Calculated properties

## CoCu4, (0001)-oriented film, ~10 Å thick ({111} of the parent cubic lattice), outermost Cu replaced by Ag
PBEsol+DMFT results
largest long-lived d-shell local moment in the paramagnetic state: 0.992 μB
max. instantaneous d moment: 1.641 μB
quasiparticle mass enhancement: 2.649

## La4RuIr(100) surface in Cmmm, No. 65, d_slab = 4.7 Å
PBEsol+DMFT results
largest long-lived d-shell local moment in the paramagnetic state: 0.239 μB
max. instantaneous d moment: 1.460 μB
quasiparticle mass enhancement: 1.090

## CrPdAs(10-10) surface in P-62m, No. 189, d_slab = 11.2 Å
PBEsol+DMFT results
largest long-lived d-shell local moment in the paramagnetic state: 4.290 μB
max. instantaneous d moment: 4.385 μB

## Nb2MoVS8 in Pmm2
PBEsol+DMFT results
largest long-lived d-shell local moment in the paramagnetic state: 0.816 μB
max. instantaneous d moment: 1.921 μB

## MnGeCl4 in C2/m, No. 12, neutral interstitial copper, 36 atoms per supercell
PBEsol+DMFT results
largest long-lived d-shell local moment in the paramagnetic state: 4.870 μB
max. instantaneous d moment: 4.883 μB

## Heusler NbCo2Al in Fm-3m, Cd substituting for Co, 6.25% Cd
PBEsol+DMFT results
largest long-lived d-shell local moment in the paramagnetic state: 0.641 μB
max. instantaneous d moment: 1.719 μB

## NiAuTe4 in P2/m, No. 10
PBEsol+DMFT results
largest long-lived d-shell local moment in the paramagnetic state: 0.162 μB
max. instantaneous d moment: 1.032 μB
quasiparticle mass enhancement: 1.167

## Co3Al4(10-11) surface in R-3m, No. 166, d_slab = 3.4 Å
PBEsol+DMFT results
largest long-lived d-shell local moment in the paramagnetic state: 0.642 μB
max. instantaneous d moment: 1.417 μB
quasiparticle mass enhancement: 2.338

## NbW2S3Se3 in P3m1, No. 156
PBEsol+DMFT results
largest long-lived d-shell local moment in the paramagnetic state: 0.218 μB
max. instantaneous d moment: 1.698 μB

## TaMnNi6 in P4/mmm, No. 123
PBEsol+DMFT results
largest long-lived d-shell local moment in the paramagnetic state: 3.685 μB
max. instantaneous d moment: 3.813 μB

## B2 ZrCo in Pm-3m, (110) surface, 13.3 Å film
PBEsol+DMFT results
remark: not the ground state
largest long-lived d-shell local moment in the paramagnetic state: 0.561 μB
max. instantaneous d moment: 1.530 μB
quasiparticle mass enhancement: 1.632

## chromium sesquiselenide in P-31c, No. 163
PBEsol+DMFT results
largest long-lived d-shell local moment in the paramagnetic state: 3.273 μB
max. instantaneous d moment: 3.501 μB

## Ti2Au2AlIn in Amm2, No. 38
PBEsol+DMFT results
largest long-lived d-shell local moment in the paramagnetic state: 0.480 μB
max. instantaneous d moment: 1.738 μB
quasiparticle mass enhancement: 1.388

## Cu3Sn in P63/mmc, Mn substituting for Cu, 16.7% Mn
PBEsol+DMFT results
largest long-lived d-shell local moment in the paramagnetic state: 3.338 μB
max. instantaneous d moment: 3.505 μB

## Cu2Cr3TaS8 in P2/m, No. 10, aluminum substituting for chromium (site 2 of 2), substitution level 1/6
PBEsol+DMFT results
remark: not the ground state
largest long-lived d-shell local moment in the paramagnetic state: 2.983 μB
max. instantaneous d moment: 3.236 μB

## TiTa3Co8 in P-4m2, No. 115, scandium substituting for tantalum (next to 12 Co and 4 Ta), substitution level 1/6
PBEsol+DMFT results
largest long-lived d-shell local moment in the paramagnetic state: 0.288 μB
max. instantaneous d moment: 1.624 μB

## La3FeC3 in Cmcm, (100) surface, 8.6 Å film
PBEsol+DMFT results
largest long-lived d-shell local moment in the paramagnetic state: 0.719 μB
max. instantaneous d moment: 1.820 μB
quasiparticle mass enhancement: 1.413

## Mg13Mn(010) surface in C2/m, No. 12, d_slab = 8.7 Å
PBEsol+DMFT results
remark: not the ground state
largest long-lived d-shell local moment in the paramagnetic state: 3.357 μB
max. instantaneous d moment: 3.470 μB

## Sr2NiH5 in I4mm, No. 107, neutral strontium self-interstitial, 32 atoms per supercell
PBEsol+DMFT results
largest long-lived d-shell local moment in the paramagnetic state: 0.275 μB
max. instantaneous d moment: 0.951 μB

## ZrMoSi in Pnma, No. 62
PBEsol+DMFT results
largest long-lived d-shell local moment in the paramagnetic state: 0.084 μB
max. instantaneous d moment: 1.734 μB
quasiparticle mass enhancement: 1.061

## Ta3VW4(110) surface in P4/mmm, No. 123, d_slab = 6.7 Å
PBEsol+DMFT results
largest long-lived d-shell local moment in the paramagnetic state: 0.327 μB
max. instantaneous d moment: 1.879 μB
quasiparticle mass enhancement: 1.060

## Mn4Co3Ni in P4/mmm, (110) surface, 4.0 Å film
PBEsol+DMFT results
largest long-lived d-shell local moment in the paramagnetic state: 3.911 μB
max. instantaneous d moment: 3.994 μB

## ZrMnPt2, (100)-oriented film, ca. 8 Å thick
PBEsol+DMFT results
largest long-lived d-shell local moment in the paramagnetic state: 3.818 μB
max. instantaneous d moment: 3.912 μB

## Zr3Mn3Ge2Si(10-10) surface in P-62m, No. 189, d_slab = 11.3 Å
PBEsol+DMFT results
largest long-lived d-shell local moment in the paramagnetic state: 2.901 μB
max. instantaneous d moment: 3.227 μB

## TiFe4Zn in F-43m, No. 216
PBEsol+DMFT results
largest long-lived d-shell local moment in the paramagnetic state: 1.152 μB
max. instantaneous d moment: 2.075 μB

## BaPdO3 in P63mc, No. 186
PBEsol+DMFT results
largest long-lived d-shell local moment in the paramagnetic state: 0.033 μB
max. instantaneous d moment: 1.105 μB

## LaFe4Al8 in I4/mmm, No. 139
PBEsol+DMFT results
largest long-lived d-shell local moment in the paramagnetic state: 1.183 μB
max. instantaneous d moment: 2.023 μB

## Ba4Cu3O6Se in Im-3m, No. 229, neutral missing copper atom, 28 atoms per supercell
PBEsol+DMFT results
largest long-lived d-shell local moment in the paramagnetic state: 0.037 μB
max. instantaneous d moment: 0.863 μB

## TiMn2Sb in Fm-3m, No. 225, lead substituting for antimony, substitution level 1/8
PBEsol+DMFT results
largest long-lived d-shell local moment in the paramagnetic state: 0.646 μB
max. instantaneous d moment: 2.014 μB

## FeNi2Pt4 in Immm, No. 71
PBEsol+DMFT results
largest long-lived d-shell local moment in the paramagnetic state: 2.739 μB
max. instantaneous d moment: 2.924 μB

## Nb4CrN5(001) surface in I4/m, No. 87, d_slab = 6.5 Å
PBEsol+DMFT results
largest long-lived d-shell local moment in the paramagnetic state: 3.509 μB
max. instantaneous d moment: 3.666 μB

## CrAl12, (001)-oriented film, ca. 8 Å thick
PBEsol+DMFT results
largest long-lived d-shell local moment in the paramagnetic state: 0.921 μB
max. instantaneous d moment: 2.181 μB
quasiparticle mass enhancement: 1.319